Calculated properties

missing O atom near the interface of amorphous HfO2 with amorphous InGa3Zn2O8 (2.0 Å into the amorphous HfO2 from interface 1) was studied in HSE06 (remark: one site in one model; shallow levels aren't counted; includes a wider rearrangement of the stack; a lower structure may be missing), where its q for E_VBM ≤ E_F ≤ E_CBM in a-InGa3Zn2O8 equals 2 e. Within r2SCAN, missing O atom near the interface of amorphous Al2O3 with amorphous InGa3Zn2O8 (2.4 Å into the amorphous InGa3Zn2O8 from interface 1, at a site bonded to 2 Ga + 2 Zn) (remark: one site in one model; shallow levels aren't counted; includes a wider rearrangement of the stack; a lower structure may be missing) is found to have a q for E_VBM ≤ E_F ≤ E_CBM in a-InGa3Zn2O8 of 2 e.